With r2SCAN+rVV10, we obtain for an F atom (bonded to Pt of the surface; F-surface Pt 1.95 Å) of reacted ClF3 (split into ClF (on Pt) and 2 × F (on Pt)) on clean (111) surface of platinum (adsorbed at an areal density of 0.94/nm²) (remark: other products may be lower) a vertical position with respect to the top non-H surface atom prior to adsorption of 2.0 Å.
With PBEsol on HSE06 geometries, we obtain for the Tc_Sn defect in tetragonal rutile SnO2 (charge +2, spin 1/2, about D2h symmetry, nucleus: Sn with 6 O at 2.04 to 2.17 Å, 3.76 Å from the atom with the most spin, mean of 4 alike) a spin density integrated over the atom's Voronoi cell of 0.003 electrons.
Calculations on a C atom (in C5H12CuSi; bonded to 2 H, C and Cu) of the adsorbed product of the step O-H* + Cu(hfac)(vtms) → O-Cu(vtms)* + Hhfac (vtms = vinyltrimethylsilane) on hydroxylated monoclinic HfO2(-111) surface (2.3 terminal OH/nm², 2.3 bridging OH/nm²) (adsorbed at an areal density of 0.76/nm²) with HSE06 ΔSCF on r2SCAN+rVV10 geometries (remark: not checked against measurements; the product may have lower forms) yield a core-level C 1s binding-energy shift (relative to C bonded to 2 H, C and Cu in gaseous Cu(hfac)(vtms)) of -0.81 eV.
With RPBE//rev-vdW-DF2, we obtain for atomic Br adsorbed on Al-terminated Al3Ta(110) precovered with 6.5 Al per nm² (1.4 nm² cell) (remark: the same calculation in rev-vdW-DF2 missed its lab check on clean surfaces) an adsorbate binding energy (negative = attractive) of -2.80 eV and a change in adsorption energy relative to the clean surface (positive = weaker binding) of 0.24 eV.